r2SCAN+rVV10 run on rhombohedral perovskite CsGeI₃, point defect Va_Ge×, 45-atom cell, from the pure elements (remark: doubtful: it includes the strain energy of another functional's geometry) finished: formation energy = 1.3 eV
MS2 run on Na₂H₆SeSO₁₀ (P1), point defect Sᵢ×, 40-atom cell, from the pure elements (remark: doubtful: it includes the strain energy of another functional's geometry) finished: formation energy = 0.5 eV
DFT-r2SCAN run on LaPd₂Sb₂ (P4/nmm), point defect Va_Sb× (5-fold site), 30-atom cell, from the pure elements (remark: doubtful: it includes the strain energy of another functional's geometry) finished: formation energy = 2.7 eV
r2SCAN+SOC run on ordered W₀.₅Mo₀.₅N (P3m1), point defect Va_Mo×, 36-atom cell, from the pure elements (remark: doubtful: it includes the strain energy of another functional's geometry) finished: formation energy = 1.3 eV
vdW-DF-C09 run on rock salt ScAs (Fm3̄m), point defect Cuᵢ×, 32-atom cell, Sc-rich (remark: doubtful: it includes the strain energy of another functional's geometry) finished: formation energy = 0.9 eV
PET-OMat-S (machine-learned potential) run on HfTh₃Pd₁₂ (P3̄m1), point defect Va_Th× (site 1 of 2), 32-atom cell, from the pure elements finished: formation energy = 4.5 eV
DFT-PBE run on CuGaI4 (I-4), neutral Cu vacancy, 30-atom cell, from the pure elements (remark: doubtful: it includes the strain energy of another functional's geometry) finished: formation energy = 0.5 eV
DFT-PBEsol run on ZrTaC₂ (R3̄m), point defect Va_Zr×, 28-atom cell, from the pure elements finished: formation energy = 6.6 eV
DFT-PBEsol run on NaMnO₂ (P1̄), point defect Va_Mn×, 32-atom cell, from the pure elements (remark: doubtful) finished: formation energy = 3.1 eV
SevenNet-l3i5 (machine-learned potential) run on ordered Al₀.₅Ga₀.₅N (P3m1), point defect Va_Ga× (site 1 of 2), 32-atom cell, from the pure elements finished: formation energy = 7.2 eV
r2SCAN+D3(BJ) run on SiSe₂ (Ibam), point defect Va_Se×, 48-atom cell, Si-rich (remark: doubtful: it includes the strain energy of another functional's geometry) finished: formation energy = 1.6 eV
PBE+D3(BJ) run on ordered Si₀.₇₅Ge₀.₂₅O₂ (C2), point defect Liᵢ×, 24-atom cell, from the pure elements finished: formation energy = -0.7 eV